## Sn<sub>2</sub>ZnO<sub>5</sub>(001) surface (space group Cmcm, orthorhombic), ZnO-terminated, with O beneath, from the bulk band edges
HSE06 results
electron affinity χ: 3.87 eV